Simulation summary

With r²SCAN+U, we obtain for V3O5F (P21) a d(log moment)/d(log volume) of 0.18 and a bulk modulus B of 196 GPa.

With r²SCAN, we obtain for V2GeN (P6_3/mmc) a d(log moment)/d(log volume) of 2.93 and a bulk modulus B of 167 GPa.

With r²SCAN, we obtain for Pd2Ba6O (C2/c) a d(log moment)/d(log volume) of -0.67 and a bulk modulus B of 15.3 GPa.

Calculations on MnCr2GeN (I4/mcm) with r²SCAN yield a d(log moment)/d(log volume) of 1.81 and a bulk modulus B of 123 GPa.